DFT results

compound  space group  method  mh* (ab plane) [m0]  c-axis hole mass mh,c [m0]
Li2MnSnBr6  R3  r²SCAN+U+rVV10  1.5  3.0